## Ir(110)/monolayer MoSe₂ junction
r2SCAN+rVV10 results
change of vacuum level on adding the sheet: -0.441 eV

## Tl(0001)/monolayer α-In₂Se₃ (octahedral In down) junction
r2SCAN+rVV10 results
change of vacuum level on adding the sheet: 0.271 eV

## Rh(110)/monolayer MoTe₂ junction
r2SCAN+rVV10 results
change of vacuum level on adding the sheet: -0.257 eV

## Al(111)/monolayer HfSe₂ junction
r2SCAN+rVV10 results
change of vacuum level on adding the sheet: 0.738 eV

## monolayer WSSe (S side down) on 1T-TaSe2
r2SCAN+rVV10 results
change of vacuum level on adding the sheet: -0.760 eV

## WSi₂(110)/monolayer InSe junction
r2SCAN+rVV10 results
remark: the sheet didn't stay whole
change of vacuum level on adding the sheet: 0.293 eV

## monolayer Bi2Se3 on WSi2(110)
r2SCAN+rVV10 results
remark: the sheet didn't stay whole
change of vacuum level on adding the sheet: 0.387 eV

## W(111)/monolayer MoSSe (S side down) junction
r2SCAN+rVV10 results
remark: the sheet didn't stay whole
change of vacuum level on adding the sheet: 0.007 eV

## Al(110)/monolayer MoTe₂ junction
r2SCAN+rVV10 results
change of vacuum level on adding the sheet: 0.018 eV

## 1T-TaS₂/monolayer HfSe₂ junction
r2SCAN+rVV10 results
change of vacuum level on adding the sheet: -0.053 eV

## AuAl₂(111)/monolayer SnS₂ junction
r2SCAN+rVV10 results
remark: the sheet didn't stay whole
change of vacuum level on adding the sheet: 0.853 eV

## monolayer SnSe2 on In(001)
r2SCAN+rVV10 results
change of vacuum level on adding the sheet: 1.067 eV

## Ag(100)/monolayer ZrSe₂ junction
r2SCAN+rVV10 results
change of vacuum level on adding the sheet: 0.792 eV

## Ag(100)/monolayer PtSe₂ junction
r2SCAN+rVV10 results
change of vacuum level on adding the sheet: 0.537 eV